Calculated properties

r2SCAN+rVV10 gives a surface Ti atom (bonded to 5 N, and to N of the adsorbate; 1.1 Å below the adsorbate-free surface's top heavy atom; one of 2 alike) beside adsorbed atomic N on NH-terminated TiN(111) (1 ML of NH on the sites of the next N layer) (adsorbate coverage of 1.08 per nm²) (remark: an idealized termination; a bond of the surface opens) a smallest bonded Ti–N distance of 2.05 Å, a largest bond length d(Ti–N) of 2.13 Å and a d(Ti–N_ads) of 1.99 Å.